{"formula": "CuAg8", "sg": "P-31m", "case": "neutral antisite copper on the silver sublattice (next to 9 Ag and 3 Cu), 27-atom host supercell, Cu-rich regime", "xc": "DFT (PBEsol)", "formation enthalpy [eV]": 0.37}
{"formula": "NbLaSr2N4", "sg": "Pmn21", "case": "neutral lanthanum interstitial, 32-atom simulation cell, with respect to the elemental phases", "xc": "DFT (PBEsol)", "remark": "doubtful", "formation enthalpy [eV]": 3.42}
{"formula": "Ba2NiO4", "sg": "I4/mmm", "case": "neutral Ni vacancy, 35-atom cell, from the pure elements", "xc": "DFT (PBEsol)", "formation enthalpy [eV]": 4.28}
{"formula": "ordered Ge2.5Si2.5C", "sg": "P1", "case": "neutral interstitial lithium atom, 48-atom simulation cell, with respect to the elemental phases", "xc": "SOGGA", "remark": "doubtful: it includes the strain energy of another functional's geometry", "formation enthalpy [eV]": -1.25}
{"formula": "KCu2BiCl6", "sg": "P-1", "case": "neutral Ar interstitial, 30-atom cell, from the pure elements", "xc": "r2SCAN+D4", "remark": "doubtful: it includes the strain energy of another functional's geometry", "formation enthalpy [eV]": 0.48}
{"formula": "RuSc2MgC", "sg": "P4/mmm", "case": "neutral magnesium interstitial, 30-atom simulation cell, with respect to the elemental phases", "xc": "GAM", "remark": "doubtful: it includes the strain energy of another functional's geometry", "formation enthalpy [eV]": 5.85}
{"formula": "Pt2HfO6", "sg": "P-31m", "case": "neutral oxygen vacancy, 27-atom simulation cell, with respect to the elemental phases", "xc": "DFT (PBEsol)", "formation enthalpy [eV]": 2.68}
{"formula": "Al3AuPt2Zr3", "sg": "P31m", "case": "neutral antisite gold on the zirconium sublattice, 54-atom simulation cell, with respect to the elemental phases", "xc": "PET-OMAD-S (machine-learned potential)", "formation enthalpy [eV]": 1.68}
{"formula": "MnGa4Al", "sg": "I4/mcm", "case": "neutral Al-on-Mn antisite, 24-atom cell, from the pure elements", "xc": "r2SCAN meta-GGA", "remark": "doubtful: it includes the strain energy of another functional's geometry", "formation enthalpy [eV]": 0.68}
{"formula": "Al2ZnCu3", "sg": "Imma", "case": "neutral copper vacancy (14-fold site), 24-atom simulation cell, with respect to the elemental phases", "xc": "DFT (PBEsol)", "formation enthalpy [eV]": 0.27}
{"formula": "ordered ZnS0.25Se0.75", "sg": "I-42m", "case": "neutral selenium vacancy (site 2 of 2), 32-atom simulation cell, with respect to the elemental phases", "xc": "HSE06 hybrid DFT", "remark": "doubtful: it includes the strain energy of another functional's geometry", "formation enthalpy [eV]": 3.62}
{"formula": "FeBi2F8", "sg": "C2/m", "case": "neutral Bi interstitial, 33-atom cell, from the pure elements", "xc": "r2SCAN+rVV10", "remark": "doubtful: it includes the strain energy of another functional's geometry", "formation enthalpy [eV]": 2.81}
{"formula": "Pd3Sr3Si", "sg": "P-1", "case": "neutral palladium vacancy (next to 3 Si), 28-atom simulation cell, with respect to the elemental phases", "xc": "r2SCAN+D3(BJ)-ATM+SOC", "remark": "doubtful: it includes the strain energy of another functional's geometry", "formation enthalpy [eV]": 2.09}
{"formula": "Ba3Sc2Bi4", "sg": "C2/m", "case": "neutral Sc-on-Bi antisite (3-fold site), 27-atom cell, from the pure elements", "xc": "SevenNet-0 (machine-learned potential)", "formation enthalpy [eV]": 2.68}
{"formula": "Al4NP3", "sg": "Amm2", "case": "neutral aluminum vacancy (next to 4 P), 32-atom simulation cell, with respect to the elemental phases", "xc": "PET-OMat-S+D3(BJ) (machine-learned potential)", "formation enthalpy [eV]": 3.56}
{"formula": "thorium disilicide", "sg": "P6/mmm", "case": "neutral thorium vacancy, 24-atom host supercell, Si-rich regime", "xc": "DFT (PBEsol)", "formation enthalpy [eV]": 2.25}